Within r2SCAN, Ni4AgCuSn2 [Pm, monoclinic] is found to have a calculated electronic band gap of 0.00 eV.
In4PAs3 [R3m, rhombohedral] was studied in LAK, where its calculated electronic band gap equals 0.78 eV.